- rhombohedral Cr₂HfZrN₄ [R3m, No. 160], carbon substitutional on nitrogen (C(N)) (site 4 of 8), 4.17% C substitution: HSE total spin magnetic moment of the cell 28.39 μB, maximum site-projected spin moment 2.570 μB
- monoclinic Fe₆Ga₂Al(100) [C2/m, No. 12], t_film = 7.9 Å: r²SCAN (remark: doubtful: the cells may differ in a second way, such as a distortion that only some of them made, so their differences needn't come from the stated change) net magnetic moment μ 1.73 Bohr magnetons per atom